alpha-alumina (R-3c, no. 167), V_Al center, Q = -1, S = 1, ~C1; DD-PBE0 on HSE06 geometries; total spin population on the Al atoms: -0.03 electrons; total spin population on the O atoms: 2.03 electrons